Calculated properties

[HSEsol] anti-La2O3-type Mg3Sb2: theoretical Eg^dir = 1.76 eV, crystallographic density Dx = 4.11 g/cm³; vs observed: density = 4.088 g/cm³ (α)
[HSE06] tetragonal Rb2TeBr6: theoretical Eg^dir = 2.85 eV
[PBE] In2PtLa4Ge3 in Immm: V/N = 26 Å3/atom
[HSE06] Rb2Ag2NiC4N4 in C2/m: theoretical band gap Eg = 0.8 eV
[r2SCAN] GaZnPt in F-43m: shear modulus of elasticity = 15 GPa, modulus of elasticity = 43 GPa
[r2SCAN] Rh3ScC in Pm-3m: crystallographic density Dx = 9.01 g/cm³, E_compound − E_competing phases = 75 meV atom⁻¹, atomization energy per atom = 6.14 eV atom⁻¹, DOS at EF = 0.09 per eV per atom
[r2SCAN+D4] Si2NH7 in P2_1: crystallographic density Dx = 1.13 g/cm³, E_compound − E_competing phases = 68 meV atom⁻¹
[r2SCAN+rVV10] Cs2HfCl6 in Fm-3m: crystallographic density Dx = 4.00 g/cm³, atomization energy per atom = 4.20 eV atom⁻¹; vs observed: density = 3.9 g/cm³ (single crystal)